| Formula | Method | Current-weighted carrier mean free path ℓ (300 K) [nm] | Magnitude of the current spin polarization [%] |
|---|---|---|---|
| L21 Au2InU | GGA-PBEsol | 2.7 | 0.0 |